Calculated properties

* V2Ru (I4/mmm), (105) surface: DFT-r2SCAN workfunction 4.12 eV